DFT results

| formula | symmetry | functional | remark | result |
|---|---|---|---|---|
| YMnF6 | Fm-3m | PBEsol | doubtful: the cell is unstable against strain in DFT | elastic tensor component C<sub>11</sub> -287.8 GPa; elastic tensor component C<sub>12</sub> 281.6 GPa; elastic tensor component C<sub>44</sub> 15.20 GPa |
| AgLiCdO2 | P3m1 | PBEsol | doubtful: the cell is unstable against strain in DFT | elastic tensor component C<sub>11</sub> 82.66 GPa; elastic tensor component C<sub>12</sub> 90.54 GPa; elastic tensor component C<sub>13</sub> 82.06 GPa; elastic tensor component C<sub>33</sub> 138.4 GPa; elastic tensor component C<sub>44</sub> -3.63 GPa |
| SrTeSO<sub>6</sub> | R3, No. 146 | rVV10 | - | elastic tensor component C<sub>11</sub> 24.82 GPa; elastic tensor component C<sub>12</sub> 12.58 GPa; elastic tensor component C<sub>13</sub> 2.16 GPa; elastic tensor component C<sub>33</sub> 17.26 GPa; elastic tensor component C<sub>44</sub> -0.15 GPa; maximum zone-centre vibrational frequency of the computational cell 1134 cm-1 |
| LuSbO4 | I41/a | PET-OMat-S+D3(BJ) (machine-learned potential) | doubtful: the cell is unstable against strain in DFT | elastic tensor component C<sub>11</sub> 283.1 GPa; elastic tensor component C<sub>12</sub> 138.3 GPa; elastic tensor component C<sub>13</sub> 72.65 GPa; elastic tensor component C<sub>33</sub> 230.3 GPa; elastic tensor component C<sub>44</sub> 26.08 GPa |
| Re3Sn | Pm-3n | PET-OMAD-S (machine-learned potential) | doubtful: the cell is unstable against strain in DFT | elastic tensor component C<sub>11</sub> 446.4 GPa; elastic tensor component C<sub>12</sub> 193.8 GPa; elastic tensor component C<sub>44</sub> -36.61 GPa |
| TiCu<sub>2</sub>F<sub>6</sub> | P-31m, No. 162 | PET-MAD-S 1.6+D3(BJ) (machine-learned potential) | doubtful: the cell is unstable against strain in DFT | elastic tensor component C<sub>11</sub> 94.53 GPa; elastic tensor component C<sub>12</sub> 91.93 GPa; elastic tensor component C<sub>13</sub> 90.63 GPa; elastic tensor component C<sub>33</sub> 129.3 GPa; elastic tensor component C<sub>44</sub> -28.16 GPa |
| AlCuPtZr | F-43m, No. 216 | EAM (force field) | - | elastic tensor component C<sub>11</sub> 114.5 GPa; elastic tensor component C<sub>12</sub> 119.7 GPa; elastic tensor component C<sub>44</sub> 42.84 GPa |
| Sn<sub>3</sub>Au<sub>4</sub> | I4/mmm, No. 139 | PET-OMat-S (machine-learned potential) | - | elastic tensor component C<sub>11</sub> 65.19 GPa; elastic tensor component C<sub>12</sub> 56.65 GPa; elastic tensor component C<sub>13</sub> 40.36 GPa; elastic tensor component C<sub>33</sub> 49.78 GPa; elastic tensor component C<sub>44</sub> -15.15 GPa |